With ωB97M-V/SMD//B3LYP-D4, we obtain for the first intermediate in the aqueous cleavage of the Si-O bond of Si(CF3)(OH)2-OSiH3 (a cluster model of a low-k film or a silane's monolayer) by H3PO4 (3 further explicit waters, etchant at 1 mol/L, associative path; at this point: adduct) a Si-O Wiberg bond order (bond to the leaving group) of 0.67, an intrinsic atomic orbital charge on the central Si of 1.74 e and an intrinsic atomic orbital charge on the leaving O of -1.02 e. Calculations on the Si(OSiH<sub>3</sub>)<sub>3</sub>-OSiH<sub>3</sub> cluster model of SiO<sub>2</sub> at the intermediate of its aqueous Si-O bond cleavage by H<sub>3</sub>PO<sub>4</sub> with H<sub>3</sub>O⁺ (3 further explicit waters, etchant at 1 mol/L, its parts already together, associative path; at this point: adduct) with ωB97M-V/SMD//B3LYP-D4 yield a Si-O Wiberg bond order (bond to the leaving group) of 0.39, an intrinsic atomic orbital charge on the central Si of 1.87 e and an intrinsic atomic orbital charge on the leaving O of -0.84 e. Calculations on the first intermediate in the aqueous cleavage of the Si-O bond of Si(OH)F2-OH by HF with HCl (3 further explicit waters, etchant at 1 mol/L, its parts already together, associative path; at this point: adduct) with ωB97M-V/SMD//B3LYP-D4 yield a Si-O Wiberg bond order (bond to the leaving group) of 0.66, an intrinsic atomic orbital charge on the central Si of 2.02 e and an intrinsic atomic orbital charge on the leaving O of -0.85 e. With ωB97M-V/SMD//B3LYP-D4, we obtain for the first transition state in the aqueous cleavage of the Si-O bond of Si(CH3)2(OH)-OSiH3 (a cluster model of a low-k organosilicate) by HF2⁻ with NH4⁺ (3 further explicit waters, etchant at 1 mol/L, its parts already together, associative path; at this point: Si-F forms) a Si-O Wiberg bond order (bond to the leaving group) of 0.57, an intrinsic atomic orbital charge on the central Si of 1.69 e, an intrinsic atomic orbital charge on the leaving O of -1.01 e and a Si-F Wiberg bond order (forming bond) of 0.23. Calculations on the first intermediate in the aqueous cleavage of the Si-O bond of Si(OH)3-OH by HF2⁻ (6 further explicit waters, etchant at 1 mol/L, associative path; at this point: adduct) with ωB97M-V/SMD//B3LYP-D4 yield a Si-O Wiberg bond order (bond to the leaving group) of 0.55, an intrinsic atomic orbital charge on the central Si of 1.91 e, an intrinsic atomic orbital charge on the leaving O of -0.87 e and a Si-F Wiberg bond order (new bond) of 0.47. With ωB97M-V/SMD//B3LYP-D4, we obtain for the first reaction intermediate formed when HF breaks the Si-O bond of Si(OH)<sub>3</sub>-OSi(OH)<sub>2</sub>F (a model cluster for SiO<sub>2</sub>) in water (3 further explicit waters, etchant at 1 mol/L, associative path; at this point: adduct) a Si-O Wiberg bond order (bond to the leaving group) of 0.53, an intrinsic atomic orbital charge on the central Si of 1.92 e, an intrinsic atomic orbital charge on the leaving O of -1.05 e and a Si-F Wiberg bond order (new bond) of 0.48. With ωB97M-V/SMD//B3LYP-D4, we obtain for the first transition state in the aqueous cleavage of the Si-O bond of Si(CH3)2-O in the ring Si(CH3)2O(SiH2O)3 (a cluster model of a low-k organosilicate) by HF2⁻ (3 further explicit waters, etchant at 1 mol/L, associative path; at this point: Si-F forms) a Si-O Wiberg bond order (bond to the leaving group) of 0.57, an intrinsic atomic orbital charge on the central Si of 1.68 e, an intrinsic atomic orbital charge on the leaving O of -1.02 e and a Si-F Wiberg bond order (forming bond) of 0.22. With ωB97M-V/SMD//B3LYP-D4, we obtain for the third transition state in the aqueous cleavage of the Si-O bond of Si(CH3)(OH)2-OSi(OH)3 (a cluster model of a low-k organosilicate) by HF2⁻ with NH4⁺ (3 further explicit waters, etchant at 1 mol/L, its parts already together, associative path; at this point: H transfer) a Si-O Wiberg bond order (bond to the leaving group) of 0.40, an intrinsic atomic orbital charge on the central Si of 1.83 e and an intrinsic atomic orbital charge on the leaving O of -0.93 e.